We ran r2SCAN on Ba2PbFeO6 in P4mm and found that its magnetic moment is 0.0 μB/atom.
We ran r2SCAN on NaTlO2 in I41/amd and found that its magnetic moment is 0.0 μB/atom.
When MnSnF$_6$ in No. 148 is calculated with r2SCAN+U+rVV10, the magnetic moment is 0.0 μB/atom.
We ran r2SCAN on YRh2Al3 in P6/mmm and found that its magnetic moment is 0.0 μB/atom.
When LiCa$_2$AlSi$_2$ in No. 26 is calculated with r2SCAN, the magnetic moment is 0.0 μB/atom.
When Mn$_2$AlN$_4$ in No. 227 is calculated with r2SCAN, the magnetic moment is 0.7 μB/atom.
When MnP-type cobalt arsenide is calculated with PBE, the magnetic moment is 0.1 μB/atom.
When FeF4 in R-3 is calculated with r2SCAN+U+rVV10, the magnetic moment is 0.0 μB/atom.
We ran r2SCAN on SrPtPb3 in I4mm and found that its magnetic moment is 0.0 μB/atom.
When calcium bromide iodide in No. 11 is calculated with PBE, the magnetic moment is 0.0 μB/atom.
We ran r2SCAN+U on NaLiCrO3 in Cc (remark: the magnetic order is undecided) and found that its magnetic moment is 0.3 μB/atom.
We ran r2SCAN on CdSc$_2$HfO$_6$ in No. 146 and found that its magnetic moment is 0.0 μB/atom.
When gallium monoxide in No. 12 is calculated with r2SCAN, the magnetic moment is 0.0 μB/atom.
When Mn$_2$Fe$_3$Co in No. 99 is calculated with r2SCAN, the magnetic moment is 0.0 μB/atom.
We ran r2SCAN on double perovskite Ca$_2$AlTaO$_6$ and found that its magnetic moment is 0.0 μB/atom.
We ran r2SCAN on YFe$_2$Co in No. 166 and found that its magnetic moment is 1.5 μB/atom.
We ran r2SCAN on SrNi5Si2P in Cmcm and found that its magnetic moment is 0.0 μB/atom.
We ran r2SCAN on Zn2TcO4 in Imm2 and found that its magnetic moment is 0.0 μB/atom.
We ran r2SCAN on Co2SeCl2 in I-4m2 and found that its magnetic moment is 0.0 μB/atom.
We ran r2SCAN on RbZnBe3F9 in P-6c2 and found that its magnetic moment is 0.0 μB/atom.
When CrRu$_2$O$_6$ in No. 136 is calculated with r2SCAN+U, the magnetic moment is 0.0 μB/atom.
When Rb$_2$KCoF$_6$ in No. 225 is calculated with r2SCAN, the magnetic moment is 0.0 μB/atom.
When Sr$_2$Br$_3$ in No. 12 is calculated with HSEsol, the magnetic moment is 0.0 μB/atom.
We ran r2SCAN+U on Li2CoF6 in P42/mnm and found that its magnetic moment is 0.0 μB/atom.